Computed values

Cr-doped orthorhombic Pbcn HfO2 with 12.5% of cation sites doped and charge-compensating O vacancies on 3.12% of O sites, stress-free, one quasi-random Hf28Cr4O62 cell; r2SCAN+rVV10; mean Bader charge of Cr: 1.87 e; mean Bader charge of Hf: 2.73 e; mean Bader charge of O: -1.35 e